With N12, we obtain for a neutral Ge antisite on the Sn site in tetragonal SnGeSi4 in I-4m2, #119 (30-atom cell, μi = μi(pure element)) (remark: doubtful: it includes the strain energy of another functional's geometry) an energy of formation of -0.22 eV. Calculations on the rhombohedral niobium vanadium tungsten carbide Nb2VWC3 (11-20) surface in R3m, #160 (4.6 Å thick) with DFT-PBEsol yield a surface energy per unit area of 3.25 J/m^2. With SCAN+rVV10, we obtain for trigonal strontium hafnium iron oxide Sr3HfFe2O9 in P-3m1, #164 (remark: doubtful: it includes the strain energy of another functional's geometry) an E_f of -2.84 eV per atom. Calculations on the (010) face of monoclinic SrS2 (strontium disulfide) in C2/c, #15 (6.7 Å thick) with DFT-HSE06 yield a conduction band minimum below the vacuum level of 2.32 eV. With r²SCAN+SOC, we obtain for the (101) surface of Ba5CaMg4 in P4/mmm (16.7 Å film) (remark: doubtful: it includes the strain energy of another functional's geometry) a surface energy per unit area of 0.51 J/m^2. With rVV10, we obtain for a 2D slab of monoclinic AgCrO3F in C2/m, #12 (1L nanosheet) a directionally averaged hole effective mass (harmonic mean) of 1.466 m_e. With r²SCAN+rVV10, we obtain for hexagonal Co-Ni compound CoNi7 in P-6m2, #187 an average DOS within approximately ±0.4 eV of the Fermi level of 1.340 states/eV per atom, a spin polarization near the Fermi level of -78.93 % and a maximum site-projected spin moment of 2.057 Bohr magnetons. With DFT-HSE06, we obtain for a neutral In-site vacancy (site 2 of 2) in monoclinic scandium indium gallium nitride Sc2In3GaN6 in C2/m, #12 (36 atoms/cell) a net spin magnetic moment per cell of 3 Bohr magnetons and a maximum site-projected spin moment of 0.318 Bohr magnetons. With DFT-PBEsol, we obtain for a slab cut parallel to the (110) plane of Au-Ag-Zn compound AuAg6Zn2 (≈11-Å-thick layer with the outermost Ag substituted by In, indices in the ordered crystal's lattice basis) an average DOS within approximately ±0.2 eV of the Fermi level of 0.327 states/eV per atom. Calculations on the orthorhombic Ir-Rh compound IrRh (001) surface in Pmmn, #59 (10.8 Å thick) with PBEsol+DMFT yield a largest lasting magnetic moment of any d shell in the paramagnetic regime of 0.163 Bohr magnetons, a largest instantaneous d-shell magnetic moment of 1.306 Bohr magnetons and a QP mass enhancement of 1.148. Calculations on the orthorhombic TeSO4 (010) surface in Ima2, #46 (12.3 Å thick) with DFT-PBEsol yield a surface energy per unit area of 0.45 J/m^2. Calculations on the (110) surface of Zr4TiC5 in I4/mmm (6.9 Å film) with DFT-HSE06 yield a calculated bandgap of 0.00 eV. Calculations on the rhombohedral tantalum carbide Ta3C2 (0001) surface in R-3c, #167 (9.9 Å thick) with DFT-r2SCAN yield a vacuum work function of 5.00 eV. With DFT-PBEsol, we obtain for a neutral Cu-site vacancy in tetragonal Ag-Cu compound Ag3Cu in P4/nmm, #129 (32-site supercell, μ_Cu at the Cu-rich limit) an energy of formation of 0.81 eV. Calculations on a neutral Ni-on-Cu antisite in TiNi2Cu in P4/mmm (32-atom cell, from the pure elements) with PET-OMat-S (machine-learned potential) yield an energy of formation of -0.10 eV. Calculations on a Mg-on-In substitution (site 1 of 2) in tetragonal Sc-In-Sn compound Sc12In3Sn in P4/mmm, #123 (1 out of 6) with DFT-r2SCAN yield an a-axis length of 4.531 angstrom, a lattice parameter c of 18.09 angstrom, a ⟨dNN⟩ (dopant site, 12-fold coordination) of 3.217 angstrom and a relative variation of the volume per atom of 0.473 %. Calculations on the (001) surface of La2Au4Ag3 in Fmmm (7.2 Å film) with DFT-PBEsol (remark: doubtful) yield an average DOS within approximately ±0.2 eV of the Fermi level of 0.518 states/eV per atom. With DFT-HSE06, we obtain for B substituting for P in ZrIrP in Pnma (1 in 8) an energy of substitution of 1.51 eV. Calculations on the (001) surface of La4RuAu in C2/c (12.2 Å film) with r²SCAN+SOC yield an average DOS within approximately ±0.2 eV of the Fermi level of 1.012 states/eV per atom. With r²SCAN+rVV10, we obtain for cubic manganese nickel sulfide MnNi3S4 in P-43m, #215 an average DOS within approximately ±0.4 eV of the Fermi level of 0.566 states/eV per atom. With HISS, we obtain for hexagonal yttrium tin arsenide Y10Sn3As3 in P-62m, #189 an average DOS within approximately ±0.4 eV of the Fermi level of 0.513 states/eV per atom. With DFT-HSE06, we obtain for MnP-type zirconium monotelluride a Debye temperature derived from elastic moduli of 303.5 K. With DFT-HSE06, we obtain for the hexagonal Hf-Co-Al compound HfCoAl (10-10) surface in P-62m, #189 (5.9 Å thick) (remark: doubtful) an average DOS within approximately ±0.2 eV of the Fermi level of 0.586 states/eV per atom. Calculations on La5Ag4Al in P4/mmm with PET-OMat-S (machine-learned potential) yield an average volume per atom of 28.0 Å³/atom. Calculations on a neutral S-site vacancy in rhombohedral Y8GeAs4S3 in R-3m, #166 (32 atoms/cell) with DFT-PBEsol yield an average DOS within approximately ±0.4 eV of the Fermi level of 0.288 states/eV per atom. Calculations on Pd substituting for Ir (next to 8 Ir and 4 Ru) in RuIr3 in P4/mmm (1 in 24) with r²SCAN+rVV10 yield an average DOS within approximately ±0.4 eV of the Fermi level of 0.885 states/eV per atom. With SOGGA, we obtain for the orthorhombic Pt-In compound Pt4In (001) surface in Imma, #74 (20.8 Å thick) an average DOS within approximately ±0.2 eV of the Fermi level of 0.781 states/eV per atom. With DFT-HSE06, we obtain for a neutral P-site vacancy (site 1 of 6) in triclinic In2Ga5P6As in P1, #1 (42-atom cell, μi = μi(pure element)) (remark: doubtful: it includes the strain energy of another functional's geometry) an energy of formation of 3.12 eV. With rVV10, we obtain for an As-on-S substitution (next to 2 Sn and 1 Ta) in monoclinic TaSn3S4Se4 in P2/m, #10 (1 out of 8) an average DOS within approximately ±0.4 eV of the Fermi level of 0.213 states/eV per atom. Calculations on monoclinic magnesium mercury sulfide MgHgS2 in Cm, #8 with PET-MAD-S 1.6 (machine-learned potential) yield a B0 of 56 GPa. With DFT-PBEsol, we obtain for Zr3Se4 in C2/m a calculated bandgap of 0.00 eV. Calculations on a Sn-on-Al substitution (site 1 of 3) in tetragonal Co-Cu-Al compound Co4CuAl5 in P4/mmm, #123 (Sn doping level: 4%) with DFT-PBEsol yield an average DOS within approximately ±0.4 eV of the Fermi level of 0.481 states/eV per atom.